crystal, symmetry, method, remark, absorption threshold for vertical transitions at α = 1 μm⁻¹ [eV], computed onset–gap separation (E_onset − E_gap) [eV], absorption threshold for vertical transitions at α = 10 μm⁻¹ [eV], direct contribution to the absorption coefficient at 589 nm [per μm], ideal solar cell efficiency for a 0.5 μm thick absorber with direct absorption only [%]
potassium zinc indium fluoride (KZnInF6), P-31c, r2SCAN shifted to the HSE06 gap, -, 7.65, 0.89, 8.28, 0.00, 0.0
PHSF2, P2_1/c, r2SCAN+rVV10 shifted to the HSE06 gap, -, 5.63, 0.01, 5.94, 0.00, 0.0
C10H16Cl4CuN2, P1, r2SCAN+rVV10 shifted to the HSE06 gap, -, 3.08, 0.18, 3.95, 0.00, 2.4
CoGa(BO3)2, R-3, r2SCAN+U shifted to the HSE06 gap, -, 4.31, 0.07, 4.51, 0.00, 0.0
rubidium potassium thallium fluoride (Rb3K2TlF6), C2/m, r2SCAN shifted to the HSE06 gap, -, 5.45, 0.00, 5.46, 0.00, 0.0
orthorhombic terbium cobaltate, -, r2SCAN+U shifted to the HSE06 gap, 4f levels left out, 3.24, 0.12, 3.45, 0.00, 2.6
C7H15NO10Zn, P-1, r2SCAN+rVV10 shifted to the HSE06 gap, -, 4.93, 0.33, 5.02, 0.00, 0.0
Ba3WO6 (tribarium tungstate), C2/m, r2SCAN shifted to the HSE06 gap, -, 4.67, 0.63, 5.01, 0.00, 0.0
LiScGeO4, Pnma, r2SCAN shifted to the HSE06 gap, -, 6.14, 0.18, 6.58, 0.00, 0.0
MgMn6O12, Cc, r2SCAN+U shifted to the HSE06 gap, -, 2.91, 0.04, 3.32, 0.00, 5.6
potassium thallium fluoride (K4TlF5), I4/m, r2SCAN shifted to the HSE06 gap + spin-orbit coupling, -, 5.17, 0.00, 5.17, 0.00, 0.0
HgBr2 (mercury dibromide), Cmc2_1, r2SCAN+rVV10 shifted to the HSE06 gap, -, 3.67, 0.36, 4.15, 0.00, 1.0
RbPuGe2Cl8, P-1, r2SCAN+rVV10 shifted to the HSE06 gap, -, 3.62, 0.31, 5.14, 0.00, 0.5
Na3Co(CO3)(PO4) (sodium cobalt carbonophosphate), P2_1, r2SCAN+U shifted to the HSE06 gap, -, 4.89, 0.01, 6.49, 0.00, 0.0
potassium yttrium molybdenum oxide (KYMo2O8), Pbcn, r2SCAN shifted to the HSE06 gap, -, 5.26, 0.24, 5.49, 0.00, 0.0
CaGa2O4 (monocalcium gallate), Pna2_1, r2SCAN shifted to the HSE06 gap, -, 4.89, 0.02, 5.49, 0.00, 0.0
CsGa(SeO4)2, P-3, r2SCAN shifted to the HSE06 gap, -, 5.88, 0.56, 6.44, 0.00, 0.0
Rb2K3NaF6, C2/m, r2SCAN shifted to the HSE06 gap, -, 7.98, 0.06, 8.74, 0.00, 0.0
C12H12IN3O, P-1, r2SCAN+rVV10 shifted to the HSE06 gap, -, 4.05, 0.35, 4.11, 0.00, 0.0
zinc iron tin fluoride (ZnFeSnF6), C2, r2SCAN+U shifted to the HSE06 gap, -, 4.69, 1.31, 4.95, 0.00, 0.1
C17H17BrN2, P-1, r2SCAN+rVV10 shifted to the HSE06 gap, -, 4.32, 0.07, 4.44, 0.00, 0.0
langasite-type strontium niobium gallium silicate, -, r2SCAN shifted to the HSE06 gap, -, 5.43, 0.08, 5.45, 0.00, 0.0
cesium potassium calcium bromide (CsKCaBr4), I4mm, r2SCAN+rVV10 shifted to the HSE06 gap, -, 5.56, 0.18, 6.29, 0.00, 0.0
radium copper chloride (Ra2CuCl6), P2_1/c, r2SCAN+rVV10 shifted to the HSE06 gap, -, 3.07, 0.16, 3.13, 0.00, 1.8
CoF3 (cobaltic fluoride), I4/mcm, r2SCAN+U shifted to the HSE06 gap, -, 4.28, 0.13, 4.92, 0.00, 0.0
NdSiBO5, P3_1, r2SCAN shifted to the HSE06 gap, 4f levels left out, 7.64, 0.43, 7.91, 0.00, 0.0
Na2O2 (disodium peroxide), P-62m, r2SCAN shifted to the HSE06 gap, -, 4.43, 0.48, 8.22, 0.00, 0.0
TbCuB5O10, Ibam, r2SCAN shifted to the HSE06 gap, 4f levels left out, 5.62, 1.24, 5.96, 0.00, 0.0
KNbO2F2, P2_1/m, r2SCAN shifted to the HSE06 gap, -, 4.86, 0.58, 4.92, 0.00, 0.0
cerium gallium tin chloride (CeGaSn2Cl8), P-1, r2SCAN+U shifted to the HSE06 gap, -, 4.82, 0.98, 5.71, 0.00, 0.0
potassium sodium indium chloride (K2Na3InCl6), C2/m, r2SCAN+rVV10 shifted to the HSE06 gap, -, 4.01, 0.24, 4.23, 0.00, 0.0
radium bismuth fluoride (RaBi2F8), C2/m, r2SCAN shifted to the HSE06 gap + spin-orbit coupling, -, 5.00, 0.10, 5.32, 0.00, 0.0